Q: What does r2SCAN meta-GGA give for AuIn4 (space group Ccce, orthorhombic)?
A: The hull distance is 32 meV/atom.

Task: estimate the r2SCAN shifted to the HSE06 gap result for PtAuSbO6 (space group C2/c, monoclinic).
Answer: static refractive index n(0) 2.74, ion-clamped dielectric constant 7.54, 589 nm refractive index 3.40, Δn(λ → ∞) 0.431, refractive-index anisotropy at 589 nm 1.053 and energy at which direct absorption first reaches 1 per micrometre 1.43 eV

Task: estimate the r2SCAN+SOC result for ScCo2NiB (space group P4/mmm, tetragonal).
Answer: Co orbital moment for magnetization along the c axis 0.036 Bohr magnetons

Task: estimate the r2SCAN+SOC result for Ba3Sb2O (space group Pbam, orthorhombic) (remark: The undoped crystal's own electrons and holes change the coefficient by 10 μV/K or more up to 10¹⁸ per cm³ at 600 K and up to 10¹⁹ at 900 K, and the second set's often at heavier doping and lower temperature too. Those values, of which some even have their sign reversed, hang on the gap, and on giving electrons and holes the same relaxation time. r2SCAN usually makes a gap too narrow. HSE06 gives these bands a gap of 0.90 eV).
Answer: S_a (undoped, 300 K) 196 μV/K, S_a (undoped, 600 K) -94 μV/K and S_a (undoped, 900 K) -152 μV/K

Q: What does r2SCAN meta-GGA give for BaSr3Ca3 (space group R-3)?
A: The plasma frequency is 0.64 eV, the RMS Fermi velocity is 1.59 ×10⁵ m/s, the bulk resistivity × electron mean free path is 210 ×10⁻¹⁶ Ω m², the ω_p,min is 0.61 eV, the maximum plasma energy ħω_p is 0.70 eV and the ρλ along the most favorable axis is 185 ×10⁻¹⁶ Ω m².

Q: What does r2SCAN+rVV10 shifted to the HSE06 gap give for Ag2PdAuCl6 (space group P1)?
A: The absorption coefficient at 589 nm from direct transitions is 14 per μm.

Q: What does r2SCAN meta-GGA give for Ti5ZnIn2 (space group I4/mmm, tetragonal)?
A: The Weiss temperature θ_W is -60 K.

Q: What does r2SCAN+SOC give for YMn6Si6 (space group P6/mmm, hexagonal)?
A: The MAE per unit volume is 0.25 MJ/m³ and the MCA energy is 0.046 meV per magnetic atom.

Q: What does r2SCAN+rVV10 give for MgHg2Cd2Se5 (space group I-4m2, tetragonal)?
A: The magnitude of e²qQ/h at the Hg site is 15.4 MHz, the position of the highest-frequency peak in the mercury NQR spectrum is 7.71 MHz and the quadrupole asymmetry parameter for cadmium is 0.66.

Task: estimate the HSE06 hybrid DFT result for the Mg_In defect in stannite CuZn2InSe4 (remark: further charges may be stable).
Answer: acceptor ionization energy (0/-) 0.06 eV and E_c − ε(0/-) 1.37 eV

Q: What does r2SCAN meta-GGA give for Sm3ReO7 (space group Amm2, orthorhombic)?
A: The magnetic ordering temperature in the mean-field approximation with 4f moments omitted is 221 K and the paramagnetic Curie temperature θ_p with 4f moments omitted is -202 K.

Task: estimate the r2SCAN meta-GGA result for Al0.9Ta0.1O1.16N0.29 on a monolayer WS2 substrate (remark: a learned potential made the glass; this method failed its lab check).
Answer: gate insulator density ρ_ins 3.851 g/cm³ and ε_inf (insulator) 3.274